Simulation summary

Task: estimate the r2SCAN result for RbPtTl intermetallic [P6_3/mmc] (non-spin-polarized).
Answer: density 8.21 g/cm³ and states at Fermi level 0.346 per eV per atom

Task: estimate the r²SCAN+rVV10 result for K4CdBi2 intermetallic [R-3m].
Answer: density 3.55 g/cm³, energy above competing phases 17 meV/atom and cohesive energy 1.90 eV/atom

In experiments on Ca2SnS4 (orthorhombic, Pnma), the density is 2.9256 g/cm³ (calculated from X-ray cell).
Task: estimate the r²SCAN+rVV10 result for calcium tin sulfide (Ca2SnS4) [Ama2].
Answer: density 3.21 g/cm³, energy above competing phases 79 meV/atom and cohesive energy 4.45 eV/atom

Q: What does r²SCAN+rVV10 give for strontium metatantalate (SrTa2O6) [P-31m]?
A: The density is 7.08 g/cm³, the energy above competing phases is 48 meV/atom and the cohesive energy is 7.26 eV/atom.

Measurements on Sm2SiO4Te (orthorhombic) find a density of 6.986 g/cm³ (single crystal, calculated from X-ray cell).
Q: What does r2SCAN give for Sm2SiO4Te [P21/c]?
A: The density is 6.45 g/cm³ and the energy above competing phases is 7 meV/atom.

Q: What does r2SCAN give for calcium phosphide (Ca3P) [Pnma]?
A: The density is 2.02 g/cm³, the energy above competing phases is 88 meV/atom, the cohesive energy is 3.16 eV/atom and the states at Fermi level is 0.26 per eV per atom.

Q: What does r²SCAN+rVV10 give for sodium palladium bismuth antimonide (Na8PdBi7Sb2) [Cmmm]?
A: The density is 6.94 g/cm³, the energy above competing phases is 42 meV/atom, the cohesive energy is 2.41 eV/atom and the states at Fermi level is 0.34 per eV per atom.

Q: What does r2SCAN give for lithium zinc phosphide (LiZn4P3) [R-3m]?
A: The density is 4.32 g/cm³, the energy above competing phases is 31 meV/atom and the cohesive energy is 2.59 eV/atom.

Q: What does r²SCAN+rVV10 give for H20Si17O7F14 [P1]?
A: The density is 1.68 g/cm³, the energy above competing phases is 35 meV/atom and the cohesive energy is 4.32 eV/atom.

Task: estimate the r²SCAN+rVV10 result for holmium silver antimonide (HoAgSb2) [P4/nmm].
Answer: density 8.96 g/cm³, energy above competing phases -8 meV/atom and states at Fermi level 0.28 per eV per atom

Q: What does r2SCAN give for LuPd3 [Pm-3m]?
A: The density is 12.36 g/cm³, the cohesive energy is 5.08 eV/atom and the states at Fermi level is 0.50 per eV per atom.

Task: estimate the r2SCAN result for lithium gallium fluoride (LiGaF4) [P2/c].
Answer: density 4.10 g/cm³ and cohesive energy 4.33 eV/atom